{"formula": "AgCuHgSnTe4", "sg": "I-4", "xc": "SevenNet-0 (machine-learned potential)", "formation energy [eV per atom]": -0.19}